Within harmonic transition-state theory on optB88-vdW//rev-vdW-DF2, the reaction Mo((CH3)3CN)2(N(CH3)2)2* + O* → Mo((CH3)3CN)2(CH3NCH2)(N(CH3)2)* + OH* on Mo(111) (remark: the same calculation in rev-vdW-DF2 missed its lab check on barriers) is found to have a log10 k_fwd (s⁻¹ per site, unit coverages) at 200 °C of 6.9, a log10 k_fwd (s⁻¹ per site, unit coverages) at 300 °C of 7.9, a log10 k_fwd (s⁻¹ per site, unit coverages) at 400 °C of 8.6 and a log10 kb (s⁻¹ per site, unit coverages) at 300 °C of 5.5.
Within harmonic transition-state theory on rev-vdW-DF2, the reaction between adsorbed cyclo[C(CH(CH3)2)CHCC(CH3)(O)CHCH] and adsorbed O that yields adsorbed cyclo[C(CH(CH2)(CH3))CHCC(CH3)(O)CHCH] and OH on Ru(10-15) (remark: this method missed its lab check on barriers) is found to have a log10 k_fwd (s⁻¹ per site, unit coverages) at 200 °C of -1.0, a log10 k_fwd (s⁻¹ per site, unit coverages) at 300 °C of 1.4, a log10 k_fwd (s⁻¹ per site, unit coverages) at 400 °C of 3.0 and a log10 kb (s⁻¹ per site, unit coverages) at 300 °C of 1.0.